DFT results

At the r2SCAN-D4 level, Ag on B in FER-type silica with 4 Ge shows an energy released on binding CO of 106 kJ mol⁻¹, an energy released on binding CO2 of 54.3 kJ mol⁻¹, a calculated density of 2.43 g/cc and a pore limiting diameter of 3.2 Å.